First-principles data

Q: What does r2SCAN meta-GGA give for interstitial H (charge 0; as H on metal; nearest metals Zn at 1.8 Å, Zn at 1.8 Å, Zn at 2.0 Å, Zn at 2.6 Å and Ga at 2.8 Å) in amorphous Ga-Zn oxide (Ga:Zn = 1:2) (remark: not checked against measurements; a learned potential made the glass; the structure isn't a minimum in HSE06; this form is never the stable one in HSE06)?
A: The standard deviation of the whole ESR pattern from In, Ga and H hyperfine splittings is 10.3 mT, the standard deviation of the whole ESR pattern from In, Ga and H hyperfine splittings (without the nucleus that adds most) is 1.0 mT and the participation ratio of the spin (as a share of a cell of about 160 atoms) is 0.070.

Task: estimate the r2SCAN meta-GGA result for an O vacancy (charge +1; the missing O was bonded to 2 In, 1 Ga and 1 Zn; nearest metals Zn at 1.8 Å, In at 2.0 Å, Ga at 2.1 Å, In at 3.1 Å and Ga at 3.6 Å) in a-InGaZnO4 (cooling rate 3 K/ps) (remark: not checked against measurements; a learned potential made the glass; it may ionize in a larger cell; this form is never the stable one in HSE06).
Answer: standard deviation of the whole ESR pattern from In, Ga and H hyperfine splittings 248.0 mT, standard deviation of the whole ESR pattern from In, Ga and H hyperfine splittings (without the nucleus that adds most) 17.9 mT and participation ratio of the spin (as a share of a cell of about 170 atoms) 0.060